Simulation summary

Crystal & Symmetry & Theory & Remark & Highest zone-center phonon frequency [cm⁻¹] \\
\hline
Y$_{2}$IrNi$_{3}$ & R$\bar{3}$m, No. 166 & DFT-PBEsol & without LO-TO splitting & 267 \\